Computed values

According to r2SCAN meta-GGA, a Zn atom (bonded to 5 O at 1.93 to 2.20 Å) in a-In–Ga–Zn–O with cation ratio In:Ga:Zn = 1:3:6 (defect-free, quenched sample 1) (remark: such values missed their lab check; a learned potential made the glass) has a quadrupole coupling C_Q of ⁶⁷Zn of -12.1 MHz and a field-gradient asymmetry η of 0.40.
According to HSE06 on r²SCAN geometries, a Zn atom (bonded to 4 O; to 5 O without the defect; 3.60 Å from the defect) at interstitial H (charge -1; as a hydroxyl; nearest metals Ga at 2.4 Å, In at 2.6 Å, Ga at 2.7 Å, Ga at 2.9 Å and Zn at 3.1 Å) in amorphous InGaZnO4 cooled from the melt at 3 K/ps (remark: such values missed their lab check; a learned potential made the glass; metals trap two of the electrons, and in HSE06 such forms are almost never as stable as charge +1) has a quadrupole coupling C_Q of ⁶⁷Zn of 22.6 MHz.
At the r2SCAN meta-GGA level, a Zn atom (bonded to 4 O; 3.73 Å from the defect) at an O vacancy (charge +2; the missing O was bonded to 1 Ga and 3 Zn; nearest metals Zn at 2.3 Å, Zn at 2.4 Å, Ga at 2.7 Å, Zn at 2.7 Å and Zn at 3.2 Å) in amorphous Ga-Zn mixed oxide with a molar Ga-to-Zn ratio of 1:5 (remark: such values missed their lab check; a learned potential made the glass) shows a quadrupole coupling C_Q of ⁶⁷Zn of 15.1 MHz and a field-gradient asymmetry η of 0.73.
According to LAK on r²SCAN geometries, a Zn atom (neighbours O at 1.92, 2.01 and 2.01 Å; H at 1.66 Å; nearest metal Zn at 2.57 Å; 1.66 Å from the defect) at interstitial H (charge -1; as H on metal; nearest metals Zn at 1.7 Å, Zn at 1.8 Å, Zn at 2.4 Å, Zn at 2.6 Å and Zn at 2.6 Å) in a-In–Ga–Zn–O with cation ratio In:Ga:Zn = 1:1:4 (remark: such values missed their lab check; a learned potential made the glass; usually not the lowest form at this charge) has a quadrupole coupling C_Q of ⁶⁷Zn of -20.0 MHz and a field-gradient asymmetry η of 0.29.